First-principles data

compound  symmetry  case  functional  result
Ti₅O₂  -  film with its surfaces parallel to the (001) planes, approximately 8 Å thick, with V on the outermost Ti sites  HISS  vacuum work function 3.08 eV
Pd₆TiY  Pmm2  -  r2SCAN meta-GGA  N(E) within ~0.4 eV of E_F 0.461 states/eV per atom